| formula | symmetry | theory | result |
|---|---|---|---|
| LiMg2Bi2 | P-3m1 | r²SCAN+rVV10 | ωp,a 3.15 eV; b-axis plasma energy ħω_p 3.15 eV; plasma energy along the c direction 4.91 eV; ħω_p (largest principal component) 4.91 eV |
| rhombohedral Sn2AsTe | R-3m | r²SCAN+rVV10 | ωp,a 6.67 eV; b-axis plasma energy ħω_p 6.67 eV; plasma energy along the c direction 5.87 eV; ħω_p (largest principal component) 6.67 eV |
| monoclinic TlBa2PbO6 | C2/m | r²SCAN+rVV10 | ωp,a 2.65 eV; b-axis plasma energy ħω_p 2.90 eV; plasma energy along the c direction 2.62 eV; ħω_p (largest principal component) 2.90 eV |
| HfBeSi | P-6m2 | r²SCAN+rVV10 | ωp,a 2.67 eV; b-axis plasma energy ħω_p 2.67 eV; plasma energy along the c direction 2.77 eV; ħω_p (largest principal component) 2.77 eV |
| hexagonal BiWSe2 | P-6m2 | r²SCAN+rVV10 | ωp,a 6.79 eV; b-axis plasma energy ħω_p 6.79 eV; plasma energy along the c direction 1.15 eV; ħω_p (largest principal component) 6.79 eV |
| orthorhombic Bi2As | Imma | r²SCAN+rVV10 | ωp,a 2.23 eV; b-axis plasma energy ħω_p 4.68 eV; plasma energy along the c direction 2.20 eV; ħω_p (largest principal component) 4.68 eV |
| cubic LiHf2S4 | Fd-3m | r²SCAN+rVV10 | ωp,a 2.89 eV; b-axis plasma energy ħω_p 2.89 eV; plasma energy along the c direction 2.89 eV; ħω_p (largest principal component) 2.89 eV |
| rhombohedral GaS2 | R3m | r²SCAN | ωp,a 3.17 eV; b-axis plasma energy ħω_p 3.17 eV; plasma energy along the c direction 0.20 eV |
| rhombohedral LiZnTiWO6 | R3 | r²SCAN+rVV10 | ωp,a 2.95 eV; b-axis plasma energy ħω_p 2.95 eV; plasma energy along the c direction 3.48 eV; ħω_p (largest principal component) 3.48 eV |
| hexagonal CsMo3O9 | P6/mmm | r²SCAN+rVV10 | ωp,a 2.80 eV; b-axis plasma energy ħω_p 2.80 eV; plasma energy along the c direction 4.62 eV; ħω_p (largest principal component) 4.62 eV |
| monoclinic hafnium tritelluride | P2_1/m | r²SCAN+rVV10 | ωp,a 5.77 eV; b-axis plasma energy ħω_p 2.30 eV; plasma energy along the c direction 1.12 eV; ħω_p (largest principal component) 5.77 eV |
| tetragonal Ba2Hg3S2 | P4/nmm | r²SCAN | ωp,a 2.47 eV; b-axis plasma energy ħω_p 2.47 eV; plasma energy along the c direction 0.26 eV |
| tetragonal BiSb2As | P4mm | r²SCAN+rVV10 | ωp,a 2.80 eV; b-axis plasma energy ħω_p 2.80 eV; plasma energy along the c direction 0.85 eV; ħω_p (largest principal component) 2.80 eV |
| Sn3SbAs2 | I4/mmm | r²SCAN+rVV10 | ωp,a 8.27 eV; b-axis plasma energy ħω_p 8.27 eV; plasma energy along the c direction 7.98 eV; ħω_p (largest principal component) 8.27 eV |
| trigonal HgCdZn | P3m1 | r²SCAN+rVV10 | ωp,a 8.81 eV; b-axis plasma energy ħω_p 8.81 eV; plasma energy along the c direction 9.10 eV; ħω_p (largest principal component) 9.10 eV |
| ZnGaAl2 | R3m | r²SCAN+rVV10 | ωp,a 10.92 eV; b-axis plasma energy ħω_p 10.92 eV; plasma energy along the c direction 10.89 eV; ħω_p (largest principal component) 10.92 eV |
| hexagonal HfTe | P-6m2 | r²SCAN+rVV10 | ωp,a 0.84 eV; b-axis plasma energy ħω_p 0.84 eV; plasma energy along the c direction 1.00 eV; ħω_p (largest principal component) 1.00 eV |
| trigonal InSb2O6 | P-31m | r²SCAN+rVV10 | ωp,a 3.50 eV; b-axis plasma energy ħω_p 3.50 eV; plasma energy along the c direction 2.08 eV; ħω_p (largest principal component) 3.50 eV |
| orthorhombic Al5Si3 | Imma | r²SCAN | ωp,a 6.76 eV; b-axis plasma energy ħω_p 7.41 eV; plasma energy along the c direction 0.46 eV |
| cubic Ba2ZnSbO6 | Fm-3m | r²SCAN+rVV10 | ωp,a 2.01 eV; b-axis plasma energy ħω_p 2.01 eV; plasma energy along the c direction 2.01 eV; ħω_p (largest principal component) 2.01 eV |
| K4Pt | R-3m | r²SCAN+rVV10 | ωp,a 2.04 eV; b-axis plasma energy ħω_p 2.04 eV; plasma energy along the c direction 1.70 eV; ħω_p (largest principal component) 2.04 eV |
| hexagonal CuIn | P6/mmm | r²SCAN+rVV10 | ωp,a 6.29 eV; b-axis plasma energy ħω_p 6.29 eV; plasma energy along the c direction 7.14 eV; ħω_p (largest principal component) 7.14 eV |
| Ba2SnSbO6 | Fm-3m | r²SCAN+rVV10 | ωp,a 3.66 eV; b-axis plasma energy ħω_p 3.66 eV; plasma energy along the c direction 3.66 eV; ħω_p (largest principal component) 3.66 eV |
| Cu3In | Pm-3m | r²SCAN+rVV10 | ωp,a 9.17 eV; b-axis plasma energy ħω_p 9.17 eV; plasma energy along the c direction 9.17 eV; ħω_p (largest principal component) 9.17 eV |